MoTi$_2$Ge$_2$Si$_4$ (space group C222) (ε$_{biax}$ = +0.75% in the (100) plane) was studied in PET-OMAD-S (machine-learned potential), where its strain energy E$_s$ equals 1.606 meV/atom and its average in-plane stress (σ$_{xx}$ + σ$_{yy}$)/2 (tensile > 0) equals 2.467 GPa. Within r2SCAN, RuKF$_2$Cl$_2$ (space group P4/mmm) is found to have a V/N of 21.0 Å^3/atom.